regular Hf-O bond near the interface of monoclinic HfO2(001) on amorphous SiO2, 0.3 Å into the monoclinic HfO2 from interface 1, total charge 0, reaction: Hf-O + H2 → Hf-H + H-O
functional: DFT-r2SCAN
remark: one path at one site in one model; not checked against measurements
relative energy of the initial state (zero: separated neutral site and H2 gas molecule): 0.02 eV
saddle-point energy relative to the neutral site and H2 at infinite separation: 1.70 eV
final-state energy, EFS, with the bare neutral site and H2 in the gas phase as the energy zero: 1.17 eV